DFT results

a Si dangling bond (backed by two Si and one O) with added NH2 near the interface of Al2O3 on Si(001), 0.6 Å into the Si from interface 2, the lower (001) face of Si against Al2O3 by HISS (remark: one site in one model; shallow levels aren't counted; a lower structure may be missing; the passivant also bonds to other atoms) => q for all EF within the Si band gap 0.00 e
diamond cubic Si [Fd-3m], Pt on Si's site next to S on Si's site, net spin 0 μB at charge +2 and 1 μB at charge +1 by HISS + one-dimensional multiphonon theory with HSE06 coupling (remark: such values missed their lab check badly, and real capture can be far faster) => direct multiphonon hole capture cross-section at 300 K, charge state +1 1.6e-17 cm²
In-Zn-O in the amorphous phase (In:Zn at. ratio 1:3), Zn atom (bonded to 3 O; 3.34 Å from the defect) at interstitial H (charge +1; as a hydroxyl; nearest metals Zn at 2.4 Å, Zn at 2.4 Å, Zn at 2.6 Å, In at 2.6 Å and In at 2.9 Å) by r²SCAN (remark: not checked against measurements; a learned potential made the glass; without the cell's charged background, about 0.2 eV higher per unit of positive charge; with the core hole its sign may differ) => initial-state Zn 1s core-level shift (CLS) from the mean Zn binding energy in the defect-free film 0.34 eV, initial-state ΔBE(Zn 1s) vs. the same atom without the defect 0.07 eV
a-In–Ga–Zn–O with cation ratio In:Ga:Zn = 10:1:1, In atom (bonded to 5 O; 3.09 Å from the defect) at interstitial H (charge -1; as H on metal; nearest metals In at 1.9 Å, In at 2.2 Å, Ga at 2.9 Å, Zn at 2.9 Å and In at 3.1 Å) by HSE06 on r²SCAN geometries (remark: such values missed their lab check, which had only other elements; a learned potential made the glass; usually not the lowest form at this charge) => C_Q (e²qQ/h) of ¹¹⁵In 245 MHz